compound  symmetry  case  functional  remark  energy of substitution [eV]
ZrRhP  Pnma  Au substituting for Rh, 1 in 8  DFT (r2SCAN)  -  2.48
MgCd5ZnTe7  R3m, No. 160  Cl_Te (site 5 of 7), 1 in 21  DFT-PBEsol  -  0.12
MgSc2Ir  Fm-3m, No. 225  Hf_Sc, 1 in 16  DFT (LDA)  doubtful: it includes the strain energy of another functional's geometry  0.23
SnGeTe2  Cm, No. 8  Sb_Sn (site 3 of 4), 1 in 12  PET-OMat-S (machine-learned potential)  -  0.72
Sb2Se2Te  R3m, No. 160  Si_Se (6-fold site), 1 in 14  r²SCAN+D3(BJ)-ATM  -  2.21
SnPSe3  P2_1/c, No. 14  Ga_Sn, 1 in 8  MACE-MPA-0 (machine-learned potential)  -  0.38
cubic BaZrO3  Pm-3m  Sc substituting for Ba, 1 in 8  DFT (r2SCAN)  doubtful  2.45
Ca2Rh  Fm-3m, No. 225  Pt_Rh, 1 in 16  hybrid DFT (HSE06)  -  -1.40
Cs2AlF5  P4/mmm, No. 123  Si_Al, 1 in 4  DFT-PBEsol  -  4.00
Y2HfIr3  P4/mmm, No. 123  Ag_Ir (12-fold site), 1 in 27  r²SCAN+rVV10  -  1.15
SrWO4  C2/c, No. 15  Re_W, 1 in 4  hybrid DFT (HSE06)  -  3.10
4H-Ag  P63/mmc  Sn substituting for Ag (site 1 of 2), 1 in 36  mBEEF  doubtful: it includes the strain energy of another functional's geometry  -0.46
Nb3B4  C2/m, No. 12  Hf_Nb (7-fold site), 1 in 15  PET-OMAD-S (machine-learned potential)  -  -0.11
Rb2Na2ThO4  C2/m, No. 12  Pb_Na, 1 in 6  hybrid DFT (HSE06)  doubtful: it includes the strain energy of another functional's geometry  1.55
Cu2C3S3  P-1  B substituting for C (site 3 of 3), 1 in 12  r²SCAN+rVV10  doubtful: it includes the strain energy of another functional's geometry  -0.26
CsRbCd2Sb2  P-3m1  Ge substituting for Sb, 1 in 8  r²SCAN+D3(BJ)  doubtful: it includes the strain energy of another functional's geometry  1.56
La2O  P4/mmm  P substituting for O, 1 in 8  DFT (LDA)  doubtful: it includes the strain energy of another functional's geometry  4.28
MgY2Ag5  I4/mmm, No. 139  Zr_Y, 1 in 8  DFT (r2SCAN)  -  1.00
AgCu7  P2/m, No. 10  Au_Cu (site 5 of 5), 1 in 28  DFT (r2SCAN)  -  -0.14
InGa5Sb6  P1  Zn substituting for In, 1 in 4  SOGGA11  doubtful: it includes the strain energy of another functional's geometry  -0.15
MgSc4In3  Pmma, No. 51  Zr_Sc (site 2 of 2), 1 in 16  PET-MAD-S 1.6 (machine-learned potential)  -  0.40
Ca2PdNi3As4  P-4m2  Au substituting for Pd, 1 in 4  mBEEF  doubtful: it includes the strain energy of another functional's geometry  0.71
Ti2Ga  I4/mmm, No. 139  Sn_Ga, 1 in 9  BEEF-vdW  doubtful: it includes the strain energy of another functional's geometry  0.34
Co2Al5  P63/mmc  Hg substituting for Al (next to 6 Al and 6 Co), 1 in 20  DFT-PBEsol  -  1.99
CaCl2  P42/mnm  Na substituting for Ca, 1 in 8  rMS-RPBEl  doubtful: it includes the strain energy of another functional's geometry  4.87
WC-type TaN  -  Ga_Ta, 1 in 18  hybrid DFT (HSE06)  -  4.92
Ni5Cu3In4  P3m1  Cd substituting for In (next to 3 Cu, 3 In and 8 Ni), 1 in 12  hybrid DFT (HSE06)  doubtful: it includes the strain energy of another functional's geometry  0.51
PtSSe  -  Br substituting for Se in a sheet, 1 in 12  PBEsol+SOC  doubtful: it includes the strain energy of another functional's geometry  0.91
YAg6Al4  P-6m2, No. 187  Cd_Ag (11-fold site), 1 in 18  PET-OMAD-S (machine-learned potential)  -  0.31
Ta4FeP  P4/mcc, No. 124  Ni_Fe, 1 in 4  r²SCAN+rVV10  -  -0.92
La2Ru3CoGa4  C222, No. 21  Cu_Ru (site 2 of 3), 1 in 9  DFT-PBEsol  -  -0.21
Sr9Sn3O2  P-3m1  Bi substituting for Sn (site 2 of 2), 1 in 6  hybrid DFT (HSE06)  doubtful: it includes the strain energy of another functional's geometry  -0.07